Within PBEsol, NiCo2Fe6Si3 [#44] is found to have a formation energy referenced to the F-43m phases of Fe2CoSi and Fe2NiSi of -1.442 meV per atom, a polycrystalline Poisson's ratio ν (Hill average) of 0.315, a longitudinal wave velocity of the polycrystalline aggregate of 6.842 km s⁻¹, a transverse elastic wave velocity in the polycrystal of 3.554 km s⁻¹ and a Debye temperature Θ_D from the average sound velocity of 537.8 K.